| crystal | symmetry | functional | result |
|---|---|---|---|
| YCuS2 | Pnma | r²SCAN | avg. Bader charge (Y) 2.02 e; avg. Bader charge (Cu) 0.49 e; avg. Bader charge (S) -1.25 e |
| tetragonal GaLa₅Mg₄ | P4/mmm | r²SCAN | avg. Bader charge (La) 0.77 e; avg. Bader charge (Mg) -0.59 e; avg. Bader charge (Ga) -1.51 e |
| tetragonal Ag₉BaIn₄ | I4/mcm | r²SCAN | avg. Bader charge (Ba) 1.35 e; avg. Bader charge (Ag) -0.26 e; avg. Bader charge (In) 0.25 e |
| Rb4MnBr7 | C2/m | r2SCAN+U+rVV10 | avg. Bader charge (Rb) 0.85 e; avg. Bader charge (Mn) 1.42 e; avg. Bader charge (Br) -0.69 e |
| monoclinic C₆H₄Ag₂AsNO₆ | P2₁ | r2SCAN+rVV10 | avg. Bader charge (Ag) 0.65 e; avg. Bader charge (C) 0.11 e; avg. Bader charge (As) 2.50 e; avg. Bader charge (O) -0.96 e; avg. Bader charge (N) 0.30 e; avg. Bader charge (H) 0.24 e |
| RbAcSiTe4 | P21/m | r2SCAN+rVV10 | avg. Bader charge (Rb) 0.82 e; avg. Bader charge (Ac) 1.93 e; avg. Bader charge (Si) 0.95 e; avg. Bader charge (Te) -0.92 e |
| La2CuZn7 | P-4m2 | r²SCAN | avg. Bader charge (La) 1.49 e; avg. Bader charge (Cu) -0.44 e; avg. Bader charge (Zn) -0.36 e |
| HoAuSn | F-43m | r²SCAN | avg. Bader charge (Ho) 1.68 e; avg. Bader charge (Au) -1.53 e; avg. Bader charge (Sn) -0.15 e |